With r²SCAN, we obtain for cubic Laves phase Al2La an electric field gradient Vzz at La of 0.00 ×10²¹ V/m², an electric field gradient Vzz at Al of 1.49 ×10²¹ V/m², an aluminum electric field gradient (EFG) asymmetry parameter of 0.00, an abs(CQ) for Al of 5.29 MHz and a highest NQR transition frequency for Al of 1.59 MHz.
Calculations on F9K5Np (Cmc21, #36) with r²SCAN+U yield an unsigned on-site spin magnetic moment (Np, w/ SOC) of 2.48 Bohr magnetons and a net spin moment with SOC of 2.87 μB per formula unit.
Calculations on La3Au3Sb4 (I-43d) with r²SCAN+rVV10 yield a splitting of the top two valence bands of 0.00 eV.
Calculations on Ce3NaRb4S8 (R-3m, #166) with r²SCAN+rVV10 yield a formation energy of -1.9 eV atom⁻¹.
Calculations on Mn3Sc2 (Cmce, #64) with r²SCAN yield a N_3d(EF) of Sc in states/(eV·Sc atom) of 1.03 and a N_3d(EF) of Mn in states/(eV·Mn atom) of 0.56.
Calculations on CdFrP (P4/nmm, #129) with r²SCAN+rVV10 yield a calculated energy gap of 0.7 eV.
Calculations on PbAl2Se2S2 (Cccm) with r²SCAN+rVV10 yield a me* of 0.61 m0.
Calculations on As3Ca2InPd4 (P-4m2, #115) with r²SCAN yield a bulk modulus B0 of 96 GPa.
With r²SCAN, we obtain for Ge2NiY6 (P-62m, #189) a N(EF) of 0.77 per eV per atom.
Calculations on FeNbTe2 (P21/c) with r²SCAN+rVV10 yield a plasma frequency ωp of 1.29 eV, a square root of the mean-square Fermi velocity of 2.42 ×10⁵ m/s, a bulk resistivity × electron mean free path of 77.9 ×10⁻¹⁶ Ω m², a lowest plasma frequency ωp of 0.72 eV, a largest intraband plasma frequency of 1.61 eV and a ρλ product along the best axis of 51.1 ×10⁻¹⁶ Ω m².
With r²SCAN+rVV10 shifted to the HSE06 gap, we obtain for Cl6Cs2RbTl3 (C2/m, #12) a direct absorption onset at α = 1 μm⁻¹ of 4.78 eV, a calculated absorption edge offset above Eg of 0.37 eV, a direct absorption onset at α = 10 μm⁻¹ of 5.22 eV, a direct contribution to the absorption coefficient at 589 nm of 0.00 per μm and a η_max of an ideal 0.5 μm thick solar cell (direct transitions only) of 0.0 %.
With r²SCAN, we obtain for AgAu4Cu5 (Pmmm, #47) a N(EF) of 0.28 per eV per atom.
Calculations on Sr8Au2Sn (C2/m) with r²SCAN yield a worst-axis ρ0λ of 56.5 ×10⁻¹⁶ Ω m².
Calculations on Ru2GaAs (P4/mmm) with r²SCAN yield a mean imaginary part of the interband dielectric function from 800 to 2500 nm of 11.
Calculations on Ag4As2Mg (R-3m, #166) with r²SCAN yield a bulk modulus B0 of 76 GPa.
With r²SCAN, we obtain for Al2Ni3Pt3 (Pmmm, #47) a Ni–Ni nearest-neighbor distance of 2.57 Å, a dNN(Pt–Al) of 2.58 Å and a dNN(Ni–Pt) of 2.59 Å.